Calculated properties

Ca4Bi6O13 in Amm2 | r²SCAN (remark: without LO-TO splitting) | highest Γ-point phonon frequency 669 cm⁻¹
LiSrAs in Pnma, orthorhombic | r²SCAN (remark: without LO-TO splitting) | highest Γ-point phonon frequency 356 cm⁻¹
Ba3Ta6Si4O26 in P-62m, hexagonal | r²SCAN (remark: without LO-TO splitting) | highest Γ-point phonon frequency 1197 cm⁻¹
Hg3AsS4Cl in P63mc | r²SCAN+rVV10 (remark: without LO-TO splitting) | highest Γ-point phonon frequency 384 cm⁻¹
Nb3MoO8 in Cm, monoclinic | r²SCAN+U (remark: has imaginary modes; without LO-TO splitting) | highest Γ-point phonon frequency 851 cm⁻¹
Er2S3 in Pnma, orthorhombic | r²SCAN (remark: without LO-TO splitting) | highest Γ-point phonon frequency 350 cm⁻¹
hexagonal GeSb4Te7 | r²SCAN+rVV10 (remark: without LO-TO splitting) | highest Γ-point phonon frequency 174 cm⁻¹
BaSiTeO6 in P-31c | r²SCAN (remark: without LO-TO splitting) | highest Γ-point phonon frequency 815 cm⁻¹